According to transition-state theory on ωB97M-V//r2SCAN+rVV10, the reaction O-H* + HBpin → O-B(pin)* + H2 (HBpin = pinacolborane) on amorphous SiO2 with 4.1 OH/nm² (1.45 nm² supercell, gas pressure 10 Pa) (remark: not checked against measurements; one patch of a glass that a learned potential made; the slab has a lower form) has a log10 of the desorption rate constant of the gaseous product in s⁻¹ at 250 °C of 12.9.